With LAK on r2SCAN geometries, we obtain for an O atom (bonded to 1 In and 2 Ga; 3.05 Å from the defect) at interstitial H (charge -1; as H on metal; nearest metals Zn at 1.7 Å, Zn at 1.8 Å, In at 3.1 Å, In at 3.4 Å and Zn at 3.7 Å) in low-density amorphous InGaZnO$_4$ (5.24 g/cm³) (remark: such values missed their lab check; a learned potential made the glass; the structure isn't a minimum in HSE06; usually not the lowest form at this charge; includes a lasting rearrangement of the glass) a ¹⁷O C_Q of 4.77 MHz.